Calculated properties

According to the Bethe-Salpeter equation (on r²SCAN's bands), LiBeB₄N₅ in Pbcm, #57 has a total oscillator strength f_tot of the first bright exciton of 4.31 per nm³, a singlet–triplet exchange splitting of the lowest exciton of 156.2 meV, a lowest bright exciton oscillator strength for optimally polarised light of 12.9 per nm³, an Eb^BSE (lowest singlet exciton) of 0.819 eV, an energy separation from S1 to the first bright excitonic state of 0.000 meV and an energy of the first non-dark singlet exciton relative to the lowest singlet of 0.000 meV.